Simulation summary

In$_{2}$Ga$_{4}$N$_{3}$Sb$_{3}$ [No. 156] by r2SCAN meta-GGA -> density of states within about 0.4 eV of the Fermi level 0.162 states/eV per atom
ScRu$_{2}$P$_{2}$ [No. 139] by HSE06 hybrid DFT -> density of states within about 0.2 eV of the Fermi level 0.281 states/eV per atom, shear modulus (Hill average) 112.9 GPa, Young's modulus (Hill average) 287.4 GPa, elastic constant C11 367.9 GPa, elastic constant C12 149.5 GPa, elastic constant C13 126.2 GPa
Rh6AsP3 [Fmm2] by r2SCAN meta-GGA -> density of states within about 0.4 eV of the Fermi level 0.513 states/eV per atom, highest zone-centre vibration of the computed cell 412.0 cm⁻¹
MgScAu2 [P63/mmc] by HSE06 hybrid DFT -> density of states within about 0.2 eV of the Fermi level 0.508 states/eV per atom
Na$_{2}$GaI$_{3}$ [No. 71] by WC (remark: doubtful) -> mean electron effective mass 0.32 electron masses
RbLiMgSe2 [I-4m2] by DFT (PBEsol) -> mean electron effective mass 0.22 electron masses
LiSr$_{2}$AgO$_{4}$ [No. 123], uniaxially strained by +3% along [001] by MACE-MPA-0+D3(BJ) (machine-learned potential) -> volume 14 Å³ per atom
Ca2OTe [I-42d] by SevenNet-l3i5 (machine-learned potential) -> lowest optical phonon at the zone centre (negative if imaginary) 63.25 cm⁻¹
Hf$_{2}$As$_{2}$Se [No. 164] by DFT (PBEsol) -> formation energy -0.6 eV per atom
Ti$_{3}$S$_{3}$Se$_{2}$Te [No. 146], under 2 GPa pressure by vdW-DF-C09 -> density of states within about 0.2 eV of the Fermi level 0.345 states/eV per atom
LaAu$_{5}$F$_{8}$ [No. 119] by r2SCAN meta-GGA -> volume 18 Å³ per atom
RuAl2 [Fddd], -3% biaxial strain in the (001) plane, other dimensions held by HSE06 hybrid DFT -> computed smallest direct gap 1.863 eV, energy relative to the unstrained cell 37.24 meV/atom, mean in-plane stress, positive in tension -15.84 GPa